With r2SCAN-D4/SMD//B3LYP-D4, we obtain for the aqueous-phase reaction of HF plus H$_3$O⁺ with the hafnium silicate model cluster HfF$_3$–OSi(OH)$_3$ that breaks the Hf–O bond (with 3 extra waters treated explicitly, 1 mol L⁻¹ preassembled etchant, metal first coordinates the incoming group) (remark: this method missed its lab check; includes the metal's uptake of water; the metal may hold too few waters; forms with a further bridge, which can be much lower, were left out) a Gibbs free energy of the reactant complex relative to the separated reactants at 25 °C of -59.8 kJ mol⁻¹, an activation free energy ΔG‡ from the isolated reactants to TS1 at 25 °C (H transfer with formation of the Hf-F bond) of -27.0 kJ mol⁻¹, a Gibbs energy with respect to the infinitely separated reactants of the intermediate with the bond intact and a new group other than water coordinated to the metal at 25 °C of -72.6 kJ mol⁻¹, a Gibbs energy of the Hf–O cleavage transition state (TS2) at 25 °C measured from the reactants at infinite separation of -58.2 kJ mol⁻¹ and a G$_{rel}$ of the product complex (25 °C, reference: infinitely separated reactants) of -79.1 kJ mol⁻¹.
Calculations on the aqueous cleavage of the Si-N bond of SiF3-N(CH3)SiH3 (a cluster model of SiCN) by OH⁻ (3 further explicit waters, etchant at 1 mol/L, associative path) with ωB97M-V/SMD//B3LYP-D4 (remark: this method missed its lab check) yield a Gibbs free energy of the reactant complex relative to the separated reactants at 25 °C of 33.0 kJ mol⁻¹, an activation free energy ΔG‡ from the isolated reactants to TS1 at 25 °C (H transfer with formation of the Si-O bond) of 36.5 kJ mol⁻¹, a G(first intermediate, adduct) − G(separated reactants) at 25 °C of -68.5 kJ mol⁻¹, a relative free energy of the second transition structure (H transfer) at 25 °C, with the sum of the isolated reactants set to zero of -19.5 kJ mol⁻¹, a Gibbs free energy change from the separated reactants to the second intermediate, an adduct, at 25 °C of -25.9 kJ mol⁻¹ and a free energy of adduct intermediate IM3 with respect to the isolated reactants at 25 °C of -43.2 kJ mol⁻¹.